DFT results

HSE06@PBE predicts that La2YLuO6 (space group P3m1) (at 1.5 GPa) has a computed band gap of 5.6 eV.
optB88-vdW gives Y₂GeSiO₇ (space group C2/m) (-3% [100] uniaxial strain, lateral dimensions fixed) a computed band gap of 4.6 eV.
PBE+D3(BJ) predicts that VSnSe4 (space group P3m1) (on the lattice of VSnS4) has a computed band gap of 0.0 eV.
PBEsol0 predicts that PbGeSe₂ (space group P4mm) has a computed band gap of 0.9 eV.
DFT (PBE) gives a two-dimensional (2D) nanosheet of WSSe a computed band gap of 1.7 eV.
In experiments on unstrained ZnS (sphalerite, F-43m), the band gap is 3.6 eV. GW (G0W0 from PBE) gives zinc-blende ZnS (space group F-43m) (-0.75% uniaxial strain along [111]) a computed band gap of 3.3 eV.
DFT (LDA) predicts that InGaPAs (space group Pm) has a computed band gap of 0.4 eV.
GW (G0W0 from PBE) predicts that MgHgS2 (space group P-4m2) (-3.6% biaxial strain in the (001) plane, other dimensions held) has a computed band gap of 2.2 eV.
Experimentally, CdS (cubic, F-43m) has a band gap of 2.5 eV (direct). HSE06@PBE predicts that CdS (space group P6₃mc) has a computed band gap of 2.1 eV.
DFT (r2SCAN) gives Na₂Br₃ (space group R3̄c) a computed band gap of 0.0 eV.
r²SCAN+D3(BJ) predicts that Ag₃Cu₉Sn₄ (space group Pm) (+4.5% uniaxial strain parallel to [001]) has a computed band gap of 0.0 eV.
PBEsol0 predicts that SnGe₂Se₃ (space group C2/m) (at a pressure of 6 GPa) (remark: doubtful: the gap is so narrow that the bands may be crossed or inverted) has a computed band gap of 0.1 eV.